DFT results

Compound & Space group & Case & Method & Remark & Result \\
\hline
GeSi$_3$ & Pm, monoclinic & biaxial ε$_∥$ = -4.5%, (001) plane & GGA-PBE & - & maximum first-shell bond length around germanium 2.410 Å; strain perpendicular to the (001) plane 2.087 % \\
barium zirconium trisilicate (BaZrSi$_3$O$_9$) & P$\bar{6}$c2, hexagonal & biaxial ε$_∥$ = -1.5%, (0001) plane & HSE06 hybrid DFT & - & theoretical E$_g$ 6.61 eV \\
Mg2ZnO3 & P-3m1 & - & GGA-PBEsol & - & lowest zone-center optical phonon frequency (negative if imaginary) 142.7 1/cm \\
Mn$_4$HgPb & P$\bar{6}$m2, hexagonal & biaxial ε$_∥$ = +2.4%, (10$\bar{1}$0) plane & GGA-PBEsol & - & electronic DOS in a window of about ±0.2 eV centered on the Fermi energy 0.921 states/eV per atom; spin polarization ratio near the Fermi energy 14.30 %; max. atomic spin moment m$_s$ 3.497 μ_B; average in-plane normal stress (+ tensile, − compressive) 3.376 GPa \\
Na2Si2O5 & P4/mmm & - & GGA-PBE & doubtful & m$_h$* (harmonic average over directions) 1.179 m_e \\
TaNb$_2$CN$_2$ & Immm, orthorhombic & uniaxial strain ε = +1% along [010] & PET-OMAD-S (machine-learned potential) & - & E$_{strained}$ − E$_{unstrained}$ 1.866 meV atom⁻¹; uniaxial stress (tension positive) 5.574 GPa \\
In7BAs8 & Pmm2 & - & PET-OMAD-S (machine-learned potential) & - & Debye temperature (elastic) 237.2 K \\
Pb2TiTaO6 & Fm-3m & at 4 GPa & GGA-PBEsol & - & electronic DOS in a window of about ±0.2 eV centered on the Fermi energy 0.288 states/eV per atom \\
MgZnSe$_2$ & R$\bar{3}$m, rhombohedral & uniaxial strain ε = -1% along [0001] & PET-OMat-S (machine-learned potential) & - & E$_{strained}$ − E$_{unstrained}$ 0.582 meV atom⁻¹; uniaxial stress (tension positive) -0.931 GPa \\
Zr$_2$Se$_3$S & Cm, monoclinic & biaxial ε$_∥$ = +1%, (100) plane & PBE+D3(BJ) & - & theoretical minimum vertical band gap 0.252 eV \\
TiNb$_2$MoN$_4$ & P3m1, trigonal & - & r2SCAN meta-GGA & - & formation energy from the elements -1.19 eV per atom \\
In$_2$Al$_4$N$_5$P & P3m1, trigonal & - & GGA-PBEsol & - & electronic DOS in a window of about ±0.4 eV centered on the Fermi energy 0.045 states/eV per atom \\